First-principles data

With PET-OMat-S (machine-learned potential), we obtain for palladosilicide (Pd2Si) (remark: without LO-TO splitting) a highest optical phonon frequency at Γ of 341 1/cm.
Calculations on BaMgAu2In2 in P-3m1 with HSEsol (remark: without LO-TO splitting) yield a highest optical phonon frequency at Γ of 194 1/cm.